Computed values

## Nb4V2Si5 in Ibam
DFT-r2SCAN results
theoretical density: 6.35 g/cm³
formation energy ΔE_cp relative to the most competing phases: -15 meV atom⁻¹
crystal binding energy relative to isolated atoms: 5.99 eV/atom
DOS at the Fermi level: 0.56 per eV per atom

## Ge2Sb2Se5 in P-3m1
r2SCAN+D4 results
theoretical density: 5.78 g/cm³
formation energy ΔE_cp relative to the most competing phases: 45 meV atom⁻¹

## MgO in Pm-3m
DFT-r2SCAN results
theoretical density: 3.71 g/cm³
formation energy ΔE_cp relative to the most competing phases: 810 meV atom⁻¹
crystal binding energy relative to isolated atoms: 4.44 eV/atom
observed: MgO (Fm-3m): cohesive energy 1000 kJ/mol (enthalpy of atomization); MgO (periclase, Fm-3m): density 3.58 g/cm³ (298 K)

## Li4LaGe2 in P42/mnm
DFT-r2SCAN results
theoretical density: 3.80 g/cm³
formation energy ΔE_cp relative to the most competing phases: 35 meV atom⁻¹
crystal binding energy relative to isolated atoms: 3.10 eV/atom
DOS at the Fermi level: 0.54 per eV per atom